Simulation summary

| compound | case | theory | remark | atoms-in-molecules (AIM) charge on O in the ground state [e] | final-state partial charge on O from Bader analysis, including the charge of the core hole [e] |
|---|---|---|---|---|---|
| hydroxylated α-cristobalite SiO2(101) (single silanols, 4.9 OH/nm²) | surface O atom (bonded to Si, and to Si of the adsorbate; 0.3 Å below the adsorbate-free surface's top heavy atom) beside the adsorbed product of the step O-Si(nPr)Cl2* + H → O-Si(nPr)Cl* + HCl (earlier: Si(nPr)Cl3 binds at O-H and loses Cl as HCl), surface coverage 0.61 nm⁻² | r²SCAN on r²SCAN+rVV10 geometries | the product may have lower forms | -1.63 | -0.94 |